DFT results

crystal  space group  case  functional  remark  result
HfPtSe2Te2  Pm  sheet, 1 layer  r2SCAN meta-GGA  -  density of states within about 0.2 eV of the Fermi level 0.193 states/eV per atom
MoTaN2  -  (10-10)-oriented film, approx. thickness 7 Å, P instead of the outermost N  PW91  -  density of states within about 0.2 eV of the Fermi level 0.584 states/eV per atom
VAlO3  R-3  (0001) surface, 18.2 Å film  DFT (PBE)  -  density of states within about 0.2 eV of the Fermi level 0.625 states/eV per atom; spin polarisation near the Fermi level 100 %; largest spin moment on one atom 2.016 μB
Sb3In2  P-3m1  (10-11) surface, 7.1 Å film  DFT (PBE)  -  density of states within about 0.2 eV of the Fermi level 0.277 states/eV per atom
Cu4Ni (10-11)  R-3m, rhombohedral  6.5 Å slab  DFT (PBE)  -  density of states within about 0.2 eV of the Fermi level 0.596 states/eV per atom
In3Mg (1 0 0)  I4/mmm, tetragonal  6.9 Å slab  r2SCAN meta-GGA  -  density of states within about 0.2 eV of the Fermi level 0.510 states/eV per atom
titanium (Ti)  P6/mmm, hexagonal  (11-20) slab, 11.3 Å slab  DFT (PBE)  -  density of states within about 0.2 eV of the Fermi level 1.414 states/eV per atom
β-lithium aluminide (1 1 0)  -  20.2 Å slab  DFT (PBE)  -  density of states within about 0.2 eV of the Fermi level 0.184 states/eV per atom
NbHf5C6 (0 1 0)  C2/m, monoclinic  9.8 Å slab  PW91  -  density of states within about 0.2 eV of the Fermi level 0.340 states/eV per atom
PtHfGe2 (1 0 0)  Pmn2_1, orthorhombic  5.7 Å slab  DFT (PBE)  doubtful  density of states within about 0.2 eV of the Fermi level 0.310 states/eV per atom
TiZr2N3 (10-10)  P-3m1, trigonal  10.9 Å slab  DFT-LDA  -  density of states within about 0.2 eV of the Fermi level 0.428 states/eV per atom
AlGaPSb  R3m, rhombohedral  -  DFT (PBE)  -  density of states within about 0.2 eV of the Fermi level 0.055 states/eV per atom
Al2Ru4NbTi (10-10)  R-3m, rhombohedral  3.7 Å slab  DFT (PBEsol)  -  density of states within about 0.2 eV of the Fermi level 0.975 states/eV per atom
molybdenum(IV) telluride (MoTe2)  P2_1/m, monoclinic  two-dimensional crystal, 1 layer thick  PBE+D3(BJ)  -  density of states within about 0.2 eV of the Fermi level 0.263 states/eV per atom
indium metal (In)  R-3m, rhombohedral  (0001) slab, 5.7 Å slab  DFT (PBEsol)  doubtful: the k-mesh, or the interpolation on it, may be too coarse  density of states within about 0.2 eV of the Fermi level 0.723 states/eV per atom
Ruddlesden-Popper RuBa2O4 (0 0 1)  -  20.0 Å slab  DFT (PBEsol)  -  density of states within about 0.2 eV of the Fermi level 0.575 states/eV per atom
δ-WN  P-6m2  (11-20) surface, 5.7 Å film  r2SCAN meta-GGA  doubtful  density of states within about 0.2 eV of the Fermi level 0.230 states/eV per atom
L12 LiAu3 (1 1 1)  -  9.2 Å slab  DFT (PBEsol)  doubtful  density of states within about 0.2 eV of the Fermi level 0.264 states/eV per atom
RuFe  Fd-3m, cubic  -  r2SCAN+rVV10  not the ground state  density of states within about 0.2 eV of the Fermi level 0.982 states/eV per atom; spin polarisation near the Fermi level 14.65 %; largest spin moment on one atom 2.730 μB
TaS2  R-3m  sheet, 2 layers  vdW-DF2  -  density of states within about 0.2 eV of the Fermi level 0.654 states/eV per atom
metallic lithium (Li)  -  (110)-oriented film, ≈7-Å-thick layer  DFT (PBEsol)  -  density of states within about 0.2 eV of the Fermi level 0.526 states/eV per atom
Ru2Al3  -  (001) film, about 7 Å thick  DFT (PBEsol)  doubtful  density of states within about 0.2 eV of the Fermi level 0.199 states/eV per atom
Mo2Ti2CN3 (1 0 0)  Imm2, orthorhombic  7.2 Å slab  DFT-LDA  -  density of states within about 0.2 eV of the Fermi level 0.522 states/eV per atom
calcium pernitride (CaN2)  I4/mmm, tetragonal  -  DFT (PBE)  -  density of states within about 0.2 eV of the Fermi level 0.440 states/eV per atom; mean Fermi velocity 5.511 10⁵ m/s
Ni2GeSi (0 0 1)  P2_1, monoclinic  4.6 Å slab  DFT-LDA  -  density of states within about 0.2 eV of the Fermi level 0.419 states/eV per atom
Pt2GeSi (0 1 0)  Pmc2_1, orthorhombic  6.0 Å slab  WC  -  density of states within about 0.2 eV of the Fermi level 0.570 states/eV per atom
Al2CuAg2  -  (001)-oriented film, ~9 Å slab cut parallel to {110} of the tetragonal parent structure, with Ni occupying the outermost Ag sites  DFT (PBE)  -  density of states within about 0.2 eV of the Fermi level 0.361 states/eV per atom
dizirconium silicide (Zr2Si)  I4/mcm, tetragonal  (1 0 1) slab, 4.1 Å slab  DFT (PBE)  -  density of states within about 0.2 eV of the Fermi level 1.056 states/eV per atom
MoWN (1 1 0)  I4_1md, tetragonal  7.5 Å slab  r2SCAN meta-GGA  -  density of states within about 0.2 eV of the Fermi level 0.521 states/eV per atom
Ni4GeSi (1 0 0)  Pmn2_1, orthorhombic  5.6 Å slab  DFT (PBEsol)  -  density of states within about 0.2 eV of the Fermi level 0.661 states/eV per atom
NbTiO4 (1 0 0)  Cmmm, orthorhombic  16.6 Å slab  DFT (PBE)  -  density of states within about 0.2 eV of the Fermi level 0.498 states/eV per atom
AlNiZr  P-62m, hexagonal  -  DFT (PBE)  -  density of states within about 0.2 eV of the Fermi level 0.544 states/eV per atom